Task: estimate the G0W0@ωB97X-D3(BJ)//ωB97X-D3(BJ) result for gaseous Ni(CO)2(py) (name: dicarbonyl(pyridine)nickel) (remark: not checked against measurements).
Answer: binding energy of occupied level 1 (counted from the highest, with levels of like energy grouped) 6.9 eV, binding energy of occupied level 2 (counted from the highest, with levels of like energy grouped) 7.1 eV, binding energy of occupied level 3 (counted from the highest, with levels of like energy grouped) 7.2 eV, binding energy of occupied level 4 (counted from the highest, with levels of like energy grouped) 7.5 eV, binding energy of occupied level 5 (counted from the highest, with levels of like energy grouped) 10.4 eV and binding energy of occupied level 6 (counted from the highest, with levels of like energy grouped) 11.3 eV

Q: What does G0W0@ωB97X-D3(BJ)//ωB97X-D3(BJ) give for gaseous NbCl5 (name: niobium pentachloride) (remark: not checked against measurements)?
A: The binding energy of occupied level 1 (counted from the highest, with levels of like energy grouped) is 11.4 eV, the binding energy of occupied level 2 (counted from the highest, with levels of like energy grouped) is 11.8 eV, the binding energy of occupied level 3 (counted from the highest, with levels of like energy grouped) is 12.4 eV, the binding energy of occupied level 4 (counted from the highest, with levels of like energy grouped) is 13.1 eV, the binding energy of occupied level 5 (counted from the highest, with levels of like energy grouped) is 14.0 eV and the binding energy of occupied level 6 (counted from the highest, with levels of like energy grouped) is 14.4 eV.

Task: estimate the G0W0@ωB97X-D3(BJ)//ωB97X-D3(BJ) result for gaseous O2CH (name: the neutral radical of the formato ligand) (remark: not checked against measurements).
Answer: binding energy of occupied level 1 (counted from the highest, with levels of like energy grouped) 12.1 eV, binding energy of occupied level 2 (counted from the highest, with levels of like energy grouped) 13.0 eV, binding energy of occupied level 3 (counted from the highest, with levels of like energy grouped) 13.4 eV, binding energy of occupied level 4 (counted from the highest, with levels of like energy grouped) 14.5 eV, binding energy of occupied level 5 (counted from the highest, with levels of like energy grouped) 16.8 eV and binding energy of occupied level 6 (counted from the highest, with levels of like energy grouped) 16.8 eV

Task: estimate the G0W0@ωB97X-D3(BJ)//ωB97X-D3(BJ) result for gaseous AsH(SiH3) (name: hydrido(silyl)arsenic) (remark: not checked against measurements).
Answer: binding energy of occupied level 1 (counted from the highest, with levels of like energy grouped) 9.2 eV, binding energy of occupied level 2 (counted from the highest, with levels of like energy grouped) 9.9 eV, binding energy of occupied level 3 (counted from the highest, with levels of like energy grouped) 10.3 eV, binding energy of occupied level 4 (counted from the highest, with levels of like energy grouped) 11.9 eV, binding energy of occupied level 5 (counted from the highest, with levels of like energy grouped) 12.8 eV and binding energy of occupied level 6 (counted from the highest, with levels of like energy grouped) 13.1 eV

Task: estimate the G0W0@ωB97X-D3(BJ)//ωB97X-D3(BJ) result for gaseous IrHF3 (name: trifluorohydridoiridium) (remark: not checked against measurements).
Answer: binding energy of occupied level 1 (counted from the highest, with levels of like energy grouped) 11.0 eV, binding energy of occupied level 2 (counted from the highest, with levels of like energy grouped) 11.4 eV, binding energy of occupied level 3 (counted from the highest, with levels of like energy grouped) 11.9 eV, binding energy of occupied level 4 (counted from the highest, with levels of like energy grouped) 14.3 eV, binding energy of occupied level 5 (counted from the highest, with levels of like energy grouped) 15.0 eV and binding energy of occupied level 6 (counted from the highest, with levels of like energy grouped) 15.3 eV

Q: What does G0W0@ωB97X-D3(BJ)//ωB97X-D3(BJ) give for gaseous Hf(OEt) (name: ethoxohafnium) (remark: not checked against measurements)?
A: The binding energy of occupied level 1 (counted from the highest, with levels of like energy grouped) is 5.9 eV, the binding energy of occupied level 2 (counted from the highest, with levels of like energy grouped) is 6.4 eV, the binding energy of occupied level 3 (counted from the highest, with levels of like energy grouped) is 7.0 eV, the binding energy of occupied level 4 (counted from the highest, with levels of like energy grouped) is 11.1 eV, the binding energy of occupied level 5 (counted from the highest, with levels of like energy grouped) is 13.7 eV and the binding energy of occupied level 6 (counted from the highest, with levels of like energy grouped) is 14.7 eV.

Task: estimate the G0W0@ωB97X-D3(BJ)//ωB97X-D3(BJ) result for gaseous GeCl3(StBu) (name: (tert-butanethiolato)trichlorogermane).
Answer: binding energy of occupied level 1 (counted from the highest, with levels of like energy grouped) 9.8 eV, binding energy of occupied level 2 (counted from the highest, with levels of like energy grouped) 11.1 eV, binding energy of occupied level 3 (counted from the highest, with levels of like energy grouped) 11.8 eV, binding energy of occupied level 4 (counted from the highest, with levels of like energy grouped) 12.4 eV, binding energy of occupied level 5 (counted from the highest, with levels of like energy grouped) 12.8 eV and binding energy of occupied level 6 (counted from the highest, with levels of like energy grouped) 13.5 eV

Task: estimate the G0W0@ωB97X-D3(BJ)//ωB97X-D3(BJ) result for gaseous LaI2(OH) (name: hydroxodiiodolanthanum) (remark: not checked against measurements).
Answer: binding energy of occupied level 1 (counted from the highest, with levels of like energy grouped) 9.5 eV, binding energy of occupied level 2 (counted from the highest, with levels of like energy grouped) 9.7 eV, binding energy of occupied level 3 (counted from the highest, with levels of like energy grouped) 9.8 eV, binding energy of occupied level 4 (counted from the highest, with levels of like energy grouped) 10.4 eV, binding energy of occupied level 5 (counted from the highest, with levels of like energy grouped) 12.0 eV and binding energy of occupied level 6 (counted from the highest, with levels of like energy grouped) 15.9 eV

Task: estimate the G0W0@ωB97X-D3(BJ)//ωB97X-D3(BJ) result for gaseous BH(NEtMe) (name: (ethylmethylamido)hydridoboron) (remark: not checked against measurements).
Answer: binding energy of occupied level 1 (counted from the highest, with levels of like energy grouped) 7.7 eV, binding energy of occupied level 2 (counted from the highest, with levels of like energy grouped) 10.0 eV, binding energy of occupied level 3 (counted from the highest, with levels of like energy grouped) 12.6 eV, binding energy of occupied level 4 (counted from the highest, with levels of like energy grouped) 12.7 eV, binding energy of occupied level 5 (counted from the highest, with levels of like energy grouped) 12.9 eV and binding energy of occupied level 6 (counted from the highest, with levels of like energy grouped) 13.1 eV

Task: estimate the G0W0@ωB97X-D3(BJ)//ωB97X-D3(BJ) result for gaseous NbF2Cl (name: chlorodifluoroniobium) (remark: not checked against measurements).
Answer: binding energy of occupied level 1 (counted from the highest, with levels of like energy grouped) 8.5 eV, binding energy of occupied level 2 (counted from the highest, with levels of like energy grouped) 9.1 eV, binding energy of occupied level 3 (counted from the highest, with levels of like energy grouped) 12.0 eV, binding energy of occupied level 4 (counted from the highest, with levels of like energy grouped) 12.1 eV, binding energy of occupied level 5 (counted from the highest, with levels of like energy grouped) 12.5 eV and binding energy of occupied level 6 (counted from the highest, with levels of like energy grouped) 13.1 eV

Task: estimate the G0W0@ωB97X-D3(BJ)//ωB97X-D3(BJ) result for gaseous YCp2(SH) (name: bis(cyclopentadienyl)(sulfanyl)yttrium) (remark: not checked against measurements).
Answer: binding energy of occupied level 1 (counted from the highest, with levels of like energy grouped) 8.7 eV, binding energy of occupied level 2 (counted from the highest, with levels of like energy grouped) 8.7 eV, binding energy of occupied level 3 (counted from the highest, with levels of like energy grouped) 8.9 eV, binding energy of occupied level 4 (counted from the highest, with levels of like energy grouped) 9.1 eV, binding energy of occupied level 5 (counted from the highest, with levels of like energy grouped) 9.3 eV and binding energy of occupied level 6 (counted from the highest, with levels of like energy grouped) 12.5 eV

Task: estimate the G0W0@ωB97X-D3(BJ)//ωB97X-D3(BJ) result for gaseous Zr(NMe2)2 (name: bis(dimethylamido)zirconium) (remark: not checked against measurements; a ground state's spin is unsure; spin-contaminated).
Answer: binding energy of occupied level 1 (counted from the highest, with levels of like energy grouped) 5.6 eV, binding energy of occupied level 2 (counted from the highest, with levels of like energy grouped) 8.3 eV, binding energy of occupied level 3 (counted from the highest, with levels of like energy grouped) 8.7 eV, binding energy of occupied level 4 (counted from the highest, with levels of like energy grouped) 11.1 eV, binding energy of occupied level 5 (counted from the highest, with levels of like energy grouped) 13.2 eV and binding energy of occupied level 6 (counted from the highest, with levels of like energy grouped) 13.9 eV

Task: estimate the G0W0@ωB97X-D3(BJ)//ωB97X-D3(BJ) result for gaseous MoCp2(OMe)2 (name: bis(cyclopentadienyl)dimethoxomolybdenum) (remark: not checked against measurements).
Answer: binding energy of occupied level 1 (counted from the highest, with levels of like energy grouped) 6.3 eV, binding energy of occupied level 2 (counted from the highest, with levels of like energy grouped) 7.7 eV, binding energy of occupied level 3 (counted from the highest, with levels of like energy grouped) 8.3 eV, binding energy of occupied level 4 (counted from the highest, with levels of like energy grouped) 8.7 eV, binding energy of occupied level 5 (counted from the highest, with levels of like energy grouped) 9.2 eV and binding energy of occupied level 6 (counted from the highest, with levels of like energy grouped) 9.8 eV

Q: What does G0W0@ωB97X-D3(BJ)//ωB97X-D3(BJ) give for gaseous PtMe3(NH2) (name: amidotrimethylplatinum) (remark: not checked against measurements)?
A: The binding energy of occupied level 1 (counted from the highest, with levels of like energy grouped) is 8.5 eV, the binding energy of occupied level 2 (counted from the highest, with levels of like energy grouped) is 8.5 eV, the binding energy of occupied level 3 (counted from the highest, with levels of like energy grouped) is 9.8 eV, the binding energy of occupied level 4 (counted from the highest, with levels of like energy grouped) is 10.8 eV, the binding energy of occupied level 5 (counted from the highest, with levels of like energy grouped) is 12.0 eV and the binding energy of occupied level 6 (counted from the highest, with levels of like energy grouped) is 12.4 eV.

Q: What does G0W0@ωB97X-D3(BJ)//ωB97X-D3(BJ) give for gaseous SnCl3(OAc) (name: (acetato)trichlorotin)?
A: The binding energy of occupied level 1 (counted from the highest, with levels of like energy grouped) is 11.8 eV.

Q: What does G0W0@ωB97X-D3(BJ)//ωB97X-D3(BJ) give for gaseous SiH2(OEt)2 (name: diethoxysilane)?
A: The binding energy of occupied level 1 (counted from the highest, with levels of like energy grouped) is 10.8 eV, the binding energy of occupied level 2 (counted from the highest, with levels of like energy grouped) is 11.1 eV, the binding energy of occupied level 3 (counted from the highest, with levels of like energy grouped) is 11.3 eV, the binding energy of occupied level 4 (counted from the highest, with levels of like energy grouped) is 12.1 eV, the binding energy of occupied level 5 (counted from the highest, with levels of like energy grouped) is 12.4 eV and the binding energy of occupied level 6 (counted from the highest, with levels of like energy grouped) is 13.3 eV.